First-principles data

| compound | space group | theory | result |
|---|---|---|---|
| HfFeCoB₂ (hafnium iron cobalt boride) | I4̄m2 | DFT (r2SCAN) | avg. Bader charge (Hf) 1.83 e; avg. Bader charge (Fe) 0.23 e; avg. Bader charge (Co) -0.20 e; avg. Bader charge (B) -0.93 e |
| BiCrTe₂ (bismuth chromium telluride) | R3̄m | r2SCAN+rVV10 | avg. Bader charge (Bi) 0.26 e; avg. Bader charge (Cr) 0.99 e; avg. Bader charge (Te) -0.62 e |